Computed values

trigonal Al3Ga5Se5Te3 (P3m1, trigonal)
functional: r2SCAN+D3(BJ)
theoretical bandgap energy: 0.85 eV